First-principles data

formula; space group; method; result
Al5Se8; F-43m; r2SCAN; formation energy from the elements -0.9 eV atom⁻¹
Zn2Pd5La5; C2/m; r2SCAN; "ωp 2.76 eV; root-mean-square Fermi velocity 3.52 ×10⁵ m/s; bulk resistivity × electron mean free path 24.2 ×10⁻¹⁶ Ω m²; minimum unscreened plasma frequency 2.13 eV; Drude plasma energy (maximum over directions) 3.27 eV; ρλ product along the best axis 18.0 ×10⁻¹⁶ Ω m²"